Calculated properties

Within M06-2X, La substituting for Ac in Li2AcBS4 (I-42m) (1 in 4) is found to have a computed largest spacing between adjacent energy levels near the Fermi level of 5.141 eV and a computed energy gap between occupied and unoccupied states of 5.141 eV.
I at the Cl position (next to 6 Cs) in Cs₃Ag₂Cl₃Br₂ (Fmmm) (1 out of 9) was studied in optB88-vdW (remark: doubtful: it includes the strain energy of another functional's geometry), where its energy of substitution equals 0.5 eV.
Mn2Cr6Co (Immm) was studied in GGA-PBEsol, where its average distance between Cr and its 12 nearest neighbours equals 2.539 Å.
Within HISS, the Y₆Al₂C(111) surface (Fm3̄m) (11.1-Å-thick slab) (remark: doubtful: it includes the strain energy of another functional's geometry) is found to have a surface energy of 1.0 J/m^2.
the CaPdCuZn(112̄0) surface (R3m) (6.4-Å-thick slab) was studied in GGA-PBEsol, where its computed band gap equals 0.0 eV.
Ti₁₅RhAl₈C₈ (P3m1) was studied in HSE, where its density of electronic states g(E) within roughly 0.4 eV on either side of the Fermi level equals 0.341 states/eV per atom.
Li at the Ga position in HfMn₄Ga (F4̄3m) (1 out of 4) was studied in r²SCAN (remark: doubtful: the cells may be in different spin or electronic states, so their differences needn't come from the stated change), where its density of electronic states g(E) within roughly 0.4 eV on either side of the Fermi level equals 0.817 states/eV per atom, its electron spin polarization in an energy window around EF equals -22.66 %, its total magnetization of the cell equals 24.2 Bohr magnetons and its highest spin magnetic moment among all atomic sites equals 3.309 Bohr magnetons.
β-WSi₂ was studied in r²SCAN, where its unit cell dimension a equals 4.581 Å and its length of lattice vector c equals 6.612 Å. In the lab, it shows a = 4.614, c = 6.414 Å (CrSi2 type, hexagonal, 300 K).